bare ZrN(100), ordered monolayer of the amine C12H27N (R-NH2 → RNH2*, R = dodecyl), 3.18 molecules per nm², 1 per cell
functional: optB88-vdW on rev-vdW-DF2 geometries
remark: this kind of calculation missed its lab check; such changes were mostly too negative; noisy by about 0.05 eV; its size may be too small, as electrons can leak through the layer
work function change upon coating: -1.09 eV

amorphous In-Ga-Zn oxide (In:Ga:Zn = 1:3:6), H on metal at interstitial H (charge -1)
functional: r²SCAN
remark: such values missed their lab check, which had only other elements; a learned potential made the glass; some sites include a lasting rearrangement of the glass; most sites probably have a lower form
average of abs(C_Q) for hydrogen-2 over the 14 sites where it is bound to 2 Zn: 0.055 MHz

V$_2$N (vanadium nitride) (space group #162), Ir diffusion by exchange with a vacancy, replacing vanadium, with a vanadium-site vacancy as its partner
functional: PBEsol on r2SCAN geometries
remark: the same calculation in r2SCAN missed its lab check
diffusion activation energy at constant vacancy concentration: 2.28 eV

rutile SnO$_2$ (space group #136), Sn-site In complexed with Sn-site Al, charge -1, spin 1/2, about Cs symmetry, nucleus: O with 1 Al at 2.06 Å, 1 Sn at 2.18 Å and 1 In at 2.31 Å, with the most spin
functional: PBEsol on HSE06 geometries
¹⁷O Fermi contact term: -21.6 MHz
¹⁷O anisotropic hfi parameter (A∥ − a)/2: -80.3 MHz
electric quadrupole interaction constant eQV_zz/h of O-17: -5.72 MHz
site spin magnetisation (Voronoi-cell integration): 0.560 electrons

Bi_5 on ML 1T-PtSe$_2$, lowest-energy flat-lying configuration
functional: r2SCAN+rVV10
minimum Bi–Bi distance within the cluster: 2.87 Å
minimum distance to surface Se atoms: 3.28 Å
Bader charge transfer from the cluster to the support (positive when the cluster loses electrons): 0.45 e
μ$_{spin}$(cluster), Hirshfeld: 0.7 μB
metal–support adhesion energy of the whole cluster, with the free cluster held in its adsorbed shape (positive if bound): 1.35 eV

P at the Σ7 (0001) twist grain boundary in hcp Ru, 0.75 solute atoms per nm²
functional: RPBE
remark: the same calculation in r2SCAN missed its lab check
lowest segregation energy E$_{seg}$,min with respect to the most stable solute site in bulk Ru (negative if bound): -1.07 eV

amorphous Ga2O3, Ga atom (neighbours O at 1.85, 1.92, 1.92, 1.97 and 2.22 Å; nearest metal Ga at 2.95 Å; 3.56 Å from the defect) at an O vacancy (charge +2; the missing O was bonded to 3 Ga; nearest metals Ga at 1.6 Å, Ga at 2.1 Å, Ga at 2.2 Å, Ga at 3.1 Å and Ga at 3.3 Å)
functional: r2SCAN ΔSCF
remark: not checked against measurements; a learned potential made the glass; includes a lasting rearrangement of the glass; without the cell's charged background, about 0.2 eV higher per unit of positive charge
ΔBE(Ga 2p) relative to the Ga mean in the defect-free film: 0.26 eV

4H-SiC (space group P63mc), As on Si's site next to interstitial C, 4H polytype, charge -1, C1 symmetry, local vibrational mode: the highest of 2, mainly a stretch of C-C
functional: r²SCAN
harmonic vibrational frequency shift on substituting ¹³C for the defect's ¹²C: -30.6 cm^-1
Δω$_{harm}$ (¹²C→¹³C, one C at 1.45 Å from defect C): -18.9 cm^-1

C (space group Fd-3m), B on C's site next to Mg on C's site, charge 0, spin 1/2, about Cs symmetry, nucleus: C with 4 C at 1.48 to 1.55 Å, 1.48 Å from the atom with the most spin
functional: DD-PBE0 on HSE06 geometries
isotropic ¹³C hyperfine coupling constant: -15.4 MHz
axial component b of the carbon-13 hyperfine tensor (A∥ = a + 2b): 1.46 MHz
site spin magnetisation (Voronoi-cell integration): 0.001 electrons

CuAu-type InGaAs$_2$, In-site Sn complexed with As-site C, In and Ga in alternate (001) planes (the real alloy is mostly random), charge 0, Cs symmetry, local vibrational mode: the 2nd highest of 3
functional: RPBE at r2SCAN's lattice
ω$_{harm}$ (64-site cell, 1 k-point): 529 cm^-1

gaseous PdCl(cod), name: chloro(1,5-cyclooctadiene)palladium
functional: ωB97M-V//ωB97X-D3(BJ)
remark: not checked against measurements
AIE: 7.16 eV

HfO$_2$ on In$_3$GaZn$_2$O$_8$ (both amorphous), added O atom (bonded to 3 Hf at 2.08 to 2.27 Å; 2.7 Å into the amorphous HfO2 from the interface) at interstitial O (charge -2; 2.7 Å into the amorphous HfO2 from the interface) in a stack
functional: HSE
remark: one small model of the interface; includes a wider rearrangement of the stack; atoms move off their sites
IAO partial charge on O in the ground state: -0.80 e

oxygen vacancy in 1:1:1 amorphous In-Ga-Mg oxide (In:Ga:Mg cation ratio), mean across sites
functional: HISS
remark: a learned potential made the glass; not checked against measurements
lowest vacancy hopping barrier for a single hop in the +2 charge state: 0.68 eV

insertion reaction RuF₅ + SiF₂ → Ru(SiF₃)F₄ in the gas phase
functional: ωB97M-V//ωB97X-D3(BJ)
remark: this method missed its lab check on transition metals' reaction enthalpies; a species has a lower, rearranged form
Δ$_r$H(298 K): -413.1 kJ/mol
reaction Gibbs energy Δ$_r$G at 100 °C and 1 bar: -350.2 kJ/mol
reaction Gibbs energy Δ$_r$G at 200 °C and 1 bar: -332.3 kJ/mol
reaction Gibbs energy Δ$_r$G at 300 °C and 1 bar: -314.5 kJ/mol
reaction Gibbs energy Δ$_r$G at 400 °C and 1 bar: -296.7 kJ/mol

hexagonal La2O3 (space group P-3m1), Sc on La's site, charge +1, spin 1/2, about Cs symmetry, nucleus: O with 4 La at 2.38 to 2.46 Å, 3.0 Å from the atom with the most spin, mean of 2 alike
functional: DD-PBE0 on HSE06 geometries
¹⁷O Fermi contact term: -2.23 MHz
¹⁷O anisotropic hfi parameter (A∥ − a)/2: -3.92 MHz
electric quadrupole interaction constant eQV_zz/h of O-17: -0.72 MHz
site spin magnetisation (Voronoi-cell integration): 0.021 electrons

rhombohedral LiNbO$_3$ (space group #161), Nb-site Ag
functional: HSE
remark: less sure for a partly filled d or f shell; a charge may not be stable; the host's gap is unsure
acceptor ionization energy (0/−): 1.58 eV
(0/−) level's depth below the conduction band minimum: 3.55 eV
(−/2−) level relative to the valence band maximum: 1.76 eV
(−/2−) level's depth below the conduction band minimum: 3.37 eV

wurtzite GaN (space group P63mc), Cd on Ga's site next to Mg on Ga's site, net spin 2 μB at charge 0 and 1 μB at charge -1
functional: r²SCAN
remark: such energies were too low in their lab check
vertical emission energy for radiative electron capture at charge state 0: 1.99 eV
vertical electron photoionization energy of the defect in charge state -1: 2.33 eV
vertical photoionization energy for hole emission from charge state 0: 0.38 eV

reaction Rh(cod)(Cp)* + O* → Rh(cyclo[CCH2CH2CHCHCH2CH2CH])(Cp)* + OH* on Rh(211) precovered with 7.9 O per nm², 1.78 nm² cell, cod: 1,5-cyclooctadiene
functional: optB88-vdW//rev-vdW-DF2
remark: the same calculation in rev-vdW-DF2 missed its lab check on clean surfaces' barriers; the barrier may be too high, as the path starts above the reactants' lowest state; the surface itself rearranges; the layer rearranges into a higher form than its reference, and a lower one may exist; the clean surface's cell may differ in width
transition-state energy relative to that on the clean surface, both referenced to the gas phase: 3.31 eV

monoclinic ZrO2 (space group P21/c), interstitial Co
functional: HSE
remark: a lower state may be missing; less sure for a partly filled d or f shell; the host's gap may be too narrow; this method missed its lab check
(0/−) level's depth below the conduction band minimum: 0.34 eV

InGaZnO$_4$ (indium gallium zinc oxide) (space group #10), In vacancy complexed with In-site W, Ga and Zn ordered in rows, charge -1, spin 1/2, on the In site with 6 O at a mean 2.19 Å and the In site with 6 O at a mean 2.19 Å, about C1 symmetry, nucleus: In with 6 O at 2.15 to 2.25 Å, 3.35 Å from the atom with the most spin
functional: HSE
remark: sensitive to the k-mesh; the isotropic part lacks core polarization
isotropic hyperfine coupling constant a$_{iso}$ for ¹¹⁵In: 379 MHz
anisotropic ¹¹⁵In hyperfine interaction constant b (A∥ = a + 2b): 4.49 MHz

Ag(111) clean surface, reaction W(CO)6 → W(CO)5* + CO* (dissociative adsorption), 1.15 nm² slab cell
functional: transition-state theory on r2SCAN+rVV10
remark: this method missed its lab check on barriers
log rate (base 10, s⁻¹ per free site) with the gas at 1 Torr as the initial state, at 100 °C: -5.3
log rate (base 10, s⁻¹ per free site) with the gas at 1 Torr as the initial state, at 200 °C: -4.1
log rate (base 10, s⁻¹ per free site) with the gas at 1 Torr as the initial state, at 300 °C: -3.3
log rate (base 10, s⁻¹ per free site) with the gas at 1 Torr as the initial state, at 400 °C: -2.7
common logarithm of the rate constant in s⁻¹ for the adsorbed reactant to cross the barrier at 100 °C: 1.0
common logarithm of the rate constant in s⁻¹ for the adsorbed reactant to cross the barrier at 200 °C: 3.4

α-cristobalite SiO$_2$(101) with a single-silanol surface concentration of 4.9 × 10¹⁴ cm⁻², reaction O-SiMeCl2* + NH3 → O-SiMeCl(NH2)* + HCl (co-reactant's ligand exchange; following O-H* + SiMeCl3 → O-SiMeCl2* + HCl; the grafted Si is bonded to one O of the surface), periodic cell with a 1.63 nm² cross section
functional: transition-state theory on RPBE//r2SCAN+rVV10
remark: r2SCAN+rVV10 missed its lab check on barriers
lg(r/s⁻¹) per vacant site for reaction from the gas phase at 100 °C and 1 Torr: -8.9
lg(r/s⁻¹) per vacant site for reaction from the gas phase at 200 °C and 1 Torr: -6.9
lg(r/s⁻¹) per vacant site for reaction from the gas phase at 300 °C and 1 Torr: -5.5
lg(r/s⁻¹) per vacant site for reaction from the gas phase at 400 °C and 1 Torr: -4.6
lg(k/s⁻¹) for passage over the barrier from the adsorbed state at 100 °C: -3.5
lg(k/s⁻¹) for passage over the barrier from the adsorbed state at 200 °C: -0.5

SrO-terminated tetragonal SrTiO$_3$ (001), bare before modification, with 0.8 O/nm² substituted by 2 F each, removal of one surface atom as SrF2(g), lateral cell area of 1.21 nm²
functional: rev-vdW-DF2//r2SCAN+rVV10
remark: not checked against measurements; an upper bound
ΔE$_{removal}$ at the most favorable site found, with any ligands drawn from the surface: 5.23 eV

Ta$_4$N$_3$ (tantalum nitride) (space group #139), Ir interstitial migration, vacancy-ordered rock-salt structure
functional: RPBE on r2SCAN geometries
remark: not checked against measurements
migration energy in the (001) plane: 3.07 eV
upper-bound activation energy for migration in three dimensions: 4.52 eV
formation energy of the highest transition state for Ir migration, referenced to bulk Ir: 8.07 eV